Calculated properties

With DFT (LDA), we obtain for CI2Se4 (space group No. 33) (under an applied pressure of 4 GPa) a directionally averaged hole effective mass (harmonic mean) of 1.650 m0.
With LDA+SOC, we obtain for ZrSSe (space group No. 186) a directionally averaged hole effective mass (harmonic mean) of 0.270 m0.